DFT results

With PBEsol+D3(BJ), we obtain for a free-standing 2D crystal of ordered SnS1.5Se0.5 in Pm, No. 6 (thickness of 2 layers) an ionization potential (IP) of 6.28 eV.